Simulation summary

Calculations on barium strontium thallium selenide (BaSrTl$_{4}$Se$_{4}$) (space group P2/m, No. 10) with r²SCAN+rVV10 yield a mean distance between the selenium site and the 6 closest atoms of 3.122 Å. With r2SCAN meta-GGA, we obtain for sodium scandium titanium selenide (Na$_{2}$ScTiSe$_{4}$) (space group P2/m, No. 10) a mean distance between the selenium site and the 6 closest atoms of 2.818 Å. With r2SCAN meta-GGA, we obtain for cadmium zinc selenide (Cd$_{3}$ZnSe$_{4}$) (space group C2/m, No. 12) a mean distance between the selenium site and the 6 closest atoms of 2.815 Å. With r2SCAN meta-GGA, we obtain for Mn$_{3}$SeO$_{8}$ (space group P2, No. 3) (remark: not the ground state) a mean distance between the selenium site and the 6 closest atoms of 1.977 Å. With r2SCAN meta-GGA, we obtain for magnesium cadmium mercury selenide (MgCd$_{2}$Hg$_{2}$Se$_{5}$) (space group C2/m, No. 12) a mean distance between the selenium site and the 6 closest atoms of 2.846 Å. Calculations on PbSn5Se6 (space group C2/m) with r2SCAN meta-GGA yield a mean distance between the selenium site and the 6 closest atoms of 3.024 Å.